| Compound | System | Functional | Remark | net W growth per cycle at 100 °C [atoms/nm²] |
|---|---|---|---|---|
| W thermal ALD process WF6/1,3-cyclohexadiene on W(110) | doses: 10 Pa for 2 s then 100 Pa for 10 s, with 5 s purges, chd: 1,3-cyclohexadiene | a mean-field microkinetic model on optB88-vdW//rev-vdW-DF2 (worse than guessing on published processes) | this model missed its lab check; no growth of W; that may be false, as this functional puts deposition too far uphill | 0.00 |